elementary step cyclo[CH(SiI)CHCHCHCH]* → cyclo[CH(Si)CHCHCHCH]* + I* over Si-terminated MoSi2(112) (tetragonal phase); optB88-vdW//rev-vdW-DF2 (remark: not checked against measurements); reaction energy at infinite separation of the adsorbed species 0.01 eV
amorphous SiO2 with 4.1 OH per nm², reaction [C4H9O3P]H* + Hf(OtBu)4 → [C4H9O3P]Hf(OtBu)3* + tBuOH (Hf(OtBu)4 = tetrakis(tert-butoxo)hafnium) at a full inhibitor layer of butylphosphonic acid (bound by BuPO3H2 + OH* → PC4H10O3* + H2O; 3.4 per nm²), less one molecule per cell,, 1.45 nm² cell; HSE06-D3(BJ)//r2SCAN+rVV10 (remark: not checked against measurements; a chelated product may be lower; one patch of a glass that a learned potential made; the slab has a lower form); E(adsorbed products) − E(separated reactants) -2.02 eV; reaction energy from the separated reactants to the separated products -1.34 eV
a-Al2O3 slab with 7.2 surface OH per nm², reaction TiCl4 → TiCl3* + Cl*, surface cell area 1.11 nm²; rev-vdW-DF2//r2SCAN+rVV10 (remark: not checked against measurements; one patch of a glass that a learned potential made; other bonds change too; the slab has a lower form); E(adsorbed products) − E(separated reactants) -1.06 eV
reaction Al(C2H5)(Cp)* → Al(C2H5)* + (Cp)* on Al-terminated γ-TiAl(110); optB88-vdW//rev-vdW-DF2 (remark: this method puts whole depositions too far uphill); reaction energy at infinite separation of the adsorbed species -0.23 eV